{"formula": "bare α-quartz SiO2(0001), closed by siloxane bridges", "case": "band of the Si-O stretch of O bonded to Hf and Si (one mode per cell) at the reacting site after the step HfCl4 → HfCl3* + Cl*, 1.4 nm² cell", "xc": "r2SCAN+rVV10", "remark": "the product may have lower forms", "mean bond distance of the stretching bonds [Å]": 1.607, "longitudinal interatomic force constant (Cartesian IFC) of the bond [eV/Å²]": 26.2, "relative contribution of the named vibration to the band [%]": 59}